compound; method; remark; substitutional formation energy E_form (Mg supplied by solid magnesium, Mo removed to solid molybdenum) [eV]
Mo(111) slab with a single Mg-for-Mo substitution at 5.2 Å depth; BEEF-vdW on rescaled rev-vdW-DF2 geometries; the same calculation in rev-vdW-DF2 missed its lab check on pure metals; 1.27